With r²SCAN, we obtain for the (103) surface of ZrFe2Ge2 [I4/mmm] a WF of 4.27 eV.

Calculations on orthorhombic PbMg₂O₄ [Pmma] with r²SCAN yield a ΔE_f of -2.10 eV per atom.